{"compound": "Cu3Mn(IO3)6", "space_group": "P-1", "method": "r2SCAN", "bulk modulus [GPa]": 34}
{"compound": "quadruple perovskite Mn7NaO12", "space_group": "Im-3", "method": "r2SCAN", "bulk modulus [GPa]": 215}
{"compound": "WHf15O32", "space_group": "Cm", "method": "r2SCAN", "bulk modulus [GPa]": 241}
{"compound": "Ti4C3P", "space_group": "R-3m", "method": "r2SCAN", "bulk modulus [GPa]": 221}
{"compound": "BeCdSi2N4", "space_group": "I-4", "method": "r2SCAN", "bulk modulus [GPa]": 203}
{"compound": "Ta2HfC3", "space_group": "Immm", "method": "r2SCAN+rVV10", "bulk modulus [GPa]": 314}
{"compound": "VNiGa", "space_group": "P4mm", "method": "r2SCAN", "bulk modulus [GPa]": 171}
{"compound": "NiTeO3 (nickel tellurite)", "space_group": "Pnma", "method": "r2SCAN+U+rVV10", "bulk modulus [GPa]": 124}